Simulation summary

crystal, case, theory, remark, result
N/Mo(110) penetration TS, "N areal density 1.8 nm⁻², path endpoints: lowest-energy sites on the surface and up to 2.15 Å below it", rev-vdW-DF2, -, h_N above the clean-surface top atomic plane -0.28 Å; closest nitrogen–molybdenum contact distance 1.95 Å; Bader charge on N -1.33 e
N/Cu(100), "N at its most stable site, 1.7 atoms/nm²", rev-vdW-DF2, -, h_N above the clean-surface top atomic plane 0.52 Å; closest nitrogen–copper contact distance 1.91 Å; Bader charge on N -1.04 e
saddle point for N migration into the Ni/Si-terminated (111) surface of NiSi, "axes b < a < c, the most weakly bound atom of an adsorbed layer of 10.4 N atoms/nm² (8 per cell), with the others left on the surface, between its most stable site up to 2.15 Å deep and that 2.15 to 4.3 Å deep", rev-vdW-DF2, "a whole plane shifted sideways, so it may depend on the slab's size", h_N above the clean-surface top atomic plane -2.89 Å; closest nitrogen–silicon contact distance 1.80 Å; closest nitrogen–nickel contact distance 1.97 Å; distance between N and its nearest N neighbour in the adsorbed layer 3.21 Å; Bader charge on N -1.81 e
interstitial nitrogen just below the aluminum-terminated (001) surface of θ-phase CuAl2, "4 N* per cell, areal density 5.5 nm⁻², weakest-binding one moved to its minimum-energy site 2.15–4.3 Å under the surface, other N* staying adsorbed", rev-vdW-DF2, -, h_N above the clean-surface top atomic plane -3.46 Å; closest nitrogen–aluminum contact distance 1.89 Å; distance between N and its nearest N neighbour in the adsorbed layer 4.51 Å; Bader charge on N -2.36 e